Simulation summary

According to DFT (r2SCAN), Cs$_6$OSe$_2$ in P$\bar{3}$m1 has an average electron effective mass of 0.39 mₑ.
According to DFT (r2SCAN), ZnBe4Se2Te3 in I-4m2 has an atomic volume of 22 Å^3/atom.
According to DFT (r2SCAN), BeCd$_2$Te$_3$ in P3m1 (-1.2% biaxial strain in the (0001) plane) has a lattice strain Δd/d$_0$ of the (0001) planes of 0.792 %.
At the hybrid DFT (HSE06) level, C$_2$InNb$_4$O in P$\bar{6}$m2 shows a density of states within about 0.2 eV of the Fermi energy of 0.301 states/eV per atom.